Computed values

Within r2SCAN+U+rVV10, Cs$_{4}$FeO$_{3}$ (P$\bar{1}$) is found to have an electron mass (at 11° from [110]) of 0.45 m_e, an electron mass (at 18° from [1−10]) of 0.48 m_e and an electron mass (at 19° from the normal to the ab plane) of 0.61 m_e.
Within r²SCAN, Ba$_{2}$Sn$_{3}$Ge$_{2}$ (C2/m) (remark: metallic, and in good metals electrons carry most of the heat) is found to have a bulk over shear modulus of 1.80, a longitudinal sound speed of 3.30 km/s, a transverse sound speed of 1.86 km/s, a mean sound speed of 2.07 km/s, a Debye temperature of 195 K and a minimum lattice thermal conductivity of 0.39 W/(m K).
Rb$_{3}$U$_{2}$Ge$_{2}$O$_{11}$ (P2$_{1}$/c) was studied in r2SCAN+U, where its electrons per atom (filled shells, Rb 4p) equals 6.0, its band centre from the valence band top (filled shells, Rb 4p) equals -10.08 eV, its electrons per atom (filled shells, U 6d) equals 1.6, its band centre from the valence band top (filled shells, U 6d) equals -4.01 eV, its electrons per atom (filled shells, U 5f) equals 2.5 and its band centre from the valence band top (filled shells, U 5f) equals -2.20 eV.
Within r²SCAN, KLiSeF$_{6}$ (P312) is found to have a computed band gap of 4.70 eV.